Ru (P6_3/mmc, hexagonal), free-standing [0001] nanowire (d = 0.8 nm), 16 atoms per unit cell by PBEsol on rescaled r²SCAN geometries => density of states at the Fermi level 1.71 states/(eV atom)
Ir (Fm-3m, cubic), randomly distributed Al_Ir substitutional defects, c = 5.8/100 per lattice site by r²SCAN on PBEsol geometries => density of states at the Fermi level 0.83 states/(eV atom)
MoSi2 (I4/mmm), free-standing 0.63 nm diameter [001] nanowire, 18 atoms per repeat, as Mo6Si12 by r²SCAN (remark: another spin state competes) => density of states at the Fermi level 0.752 states/(eV atom)
Cu (Fm-3m, cubic), self-supporting film (orientation (111), thickness 1.86 nm), slab of 9 atomic layers, ordered H adlayer (9 atoms/nm²) on the top surface by r²SCAN => density of states at the Fermi level (per atom of the conductor) 0.286 states/(eV atom)
NiAl intermetallic (Pm-3m, cubic), self-supporting film (orientation (111), thickness 0.74 nm), thickness 9 atomic layers, two Al-terminated surfaces, plus an ordered top-side F adlayer, areal density 7.1 at./nm² by r²SCAN => density of states at the Fermi level (per atom of the conductor) 0.506 states/(eV atom)
IrAl intermetallic (Pm-3m, cubic), self-supporting film (orientation (100), thickness 1.05 nm), atomic layers: 7, termination: Al on both faces by RPBE on rescaled r²SCAN geometries => density of states at the Fermi level 0.467 states/(eV atom)
CoAl intermetallic (Pm-3m, cubic), self-supporting film (orientation (100), thickness 1.27 nm), atomic layers: 9, termination: Al on both faces by RPBE on rescaled PBEsol geometries => density of states at the Fermi level 0.403 states/(eV atom)
Rh (Fm-3m), free-standing 0.96 nm diameter [110] nanowire, 14 atoms per repeat by r²SCAN (remark: magnetic here, unlike the bulk, perhaps spuriously; functionals differ widely on its moments) => density of states at the Fermi level 1.34 states/(eV atom)
RuAl intermetallic (Pm-3m, cubic), randomly distributed W_Al substitutional defects, concentration 6% on the aluminum sublattice, 2.8 per 100 sites overall by LDA on PBEsol geometries => density of states at the Fermi level 0.74 states/(eV atom)